Computed values

| compound | space group | system | functional | remark | result | experimental value |
|---|---|---|---|---|---|---|
| Mg₂AuAlTe₄ | I4̄2m | - | r²SCAN | - | electron effective mass 0.15 m0 | - |
| ZrI₂ | R3̄ | - | r2SCAN+D3(BJ) | - | mass per unit volume 5.607 g/cc; mean nearest-neighbour (NN) spacing 2.891 Å; lattice parameter along the a axis 14.58 Å; lattice parameter c 9.993 Å; d_min(Zr–any atom) 2.875 Å | - |
| Cs₂K₂Mg₄Sb₃As | I4mm | - | GGA-PBEsol | - | formation enthalpy -0.6 eV atom⁻¹ | - |
| Bi₂Sb₂STe₅ | P2/m | (001) biaxial strain, ε = +1.5% | r2SCAN+D3(BJ) | - | average volume per atom 33 A^3/atom | - |
| Co₂AgS₄ | Fd3̄m | - | r²SCAN | - | electronic density of states near the Fermi level (within about 0.4 eV) 0.481 states/eV per atom | - |
| NaLuCo4O8 | F-43m | - | GGA-PBEsol | - | electron effective mass 0.89 m0 | - |
| AlBiSe | Pnma | - | GW (G0W0 from HSE06) | doubtful | RI at 589 nm 3.670; Im(ñ) at 589 nm 0.294 | - |
| GaBiO₂ | C2/m | - | BEEF-vdW | - | electronic density of states near the Fermi level (within about 0.4 eV) 0.121 states/eV per atom | - |
| PbHg₂STe₂ | Imm2 | - | SCAN | - | calculated lowest direct band-gap energy E_dir 0.666 eV | - |
| Zr4AuIn3 | P4/mmm | - | HSE06 | - | calculated electronic band gap 0.0 eV | - |
| Ca₃Au₂Zn₂Sb₄ | P3̄m1 | (0001) biaxial strain, ε = +2.4% | GGA-PBEsol | - | electronic density of states near the Fermi level (within about 0.4 eV) 0.150 states/eV per atom; energy relative to the unstrained structure 11.26 meV per atom; half-trace of the in-plane stress tensor (compression negative) 3.018 GPa | - |
| UPSe | P4/nmm | - | GGA-PBEsol | - | aggregate shear-wave velocity V_S 2.190 km s⁻¹; elastic-constant Debye temperature T_D 269.5 K | - |
| Ir₆LiAl₅ | Cmmm | - | PET-MAD-S 1.6 (machine-learned potential) | - | incompressibility 212 GPa | - |
| RbCeS₂ | R3̄m | under +4.5% shear between [112̄0] and [0001] | r²SCAN | - | total magnetic moment per atom 0.2 Bohr magnetons per atom | - |
| IrNiAg₂Al₆ | Amm2 | - | HSE06 | - | electronic density of states near the Fermi level (within about 0.2 eV) 0.193 states/eV per atom | - |
| Ru₆Zn₅Sn | Cmmm | - | r²SCAN | - | total magnetic moment per atom 0.4 Bohr magnetons per atom | - |
| BaVMnP₂ | I4̄m2 | - | PBEsol+DMFT | - | largest paramagnetic-state d-shell local moment at long times 1.909 μB; max. instantaneous d moment 2.601 μB | - |
| tetragonal Mo₂B | - | (001) biaxial strain, ε = +1% | LDA | - | electronic density of states near the Fermi level (within about 0.2 eV) 0.746 states/eV per atom | - |
| In₁₂C₂P₃N | P1 | - | HSE03 | - | calculated electronic band gap 0.0 eV | - |
| D03-ordered Fe₃Al | - | (111) biaxial strain, ε = +1% | SCAN+rVV10 | - | total magnetic moment per atom 1.9 Bohr magnetons per atom | unstrained Fe3Al (Fm-3m): saturation moment per atom 1.3 μB |
| SrPbPCl | Pmm2 | - | HSE06 | - | strong-absorption onset (α = 10 μm⁻¹) 2.281 eV; spectral reflectance at 589 nm 25.90 %; RI at 589 nm 3.059; Im(ñ) at 589 nm 0.191; RI at 193 nm 1.253; Im(ñ) at 193 nm 1.310 | - |
| BaPt₂B₂ | I4/mmm | - | LDA | - | electronic density of states near the Fermi level (within about 0.2 eV) 0.297 states/eV per atom | - |
| ScTaRu | Pmmm | - | r²SCAN | - | mass per unit volume 10.47 g/cc; mean nearest-neighbour (NN) spacing 2.765 Å; lattice parameter along the a axis 4.469 Å; b 4.567 Å; lattice parameter c 10.16 Å; average Ta-site bond length (first coordination sphere) 2.933 Å | - |
| Cu2SrSe2 | P-3m1 | - | HSE06 | - | calculated lowest direct band-gap energy E_dir 1.658 eV; harmonic average of the effective mass of holes over crystal directions 0.316 m0 | - |
| Ti₂PtAl₃ | P6₃/mmc | - | GAM | - | total magnetic moment per atom 0.0 Bohr magnetons per atom | - |
| Cd₄In₂AsPN₈ | Pm | with the lattice vectors of Zn₄In₂AsPN₈ | PBEsol+D3(BJ) | - | calculated lowest direct band-gap energy E_dir 0.859 eV | - |
| BeTe | F4̄3m | +1.2% axial strain in the [110] direction | LDA | - | calculated lowest direct band-gap energy E_dir 3.506 eV | unstrained BeTe (F-43m): smallest direct gap 4.1 eV (298 K) |
| Hf₂PtSe₃Te₃ | Cm | +0.8% axial strain in the [100] direction | r2SCAN+D3(BJ) | - | average volume per atom 27 A^3/atom | - |
| HgGaF₅ | Immm | - | r2SCANh | - | calculated lowest direct band-gap energy E_dir 3.683 eV | - |
| Pb₂FeNbO₆ | Fm3̄m | with the lattice vectors of Pb₂AlNbO₆ | MS2 | - | total magnetic moment per atom 0.1 Bohr magnetons per atom | - |
| Y₂Mn₃CoSi₄ | P4̄m2 | - | PBEsol+DMFT | - | calculated electronic band gap 0.0 eV | - |
| ZnFeCr₃AlSe₈ | R3m | - | MACE-MPA-0 (machine-learned potential) | not the ground state | C44 24.91 GPa; Hill-averaged Poisson ratio 0.318; aggregate compressional wave velocity V_P 4.441 km s⁻¹; aggregate shear-wave velocity V_S 2.295 km s⁻¹; elastic-constant Debye temperature T_D 276.4 K | - |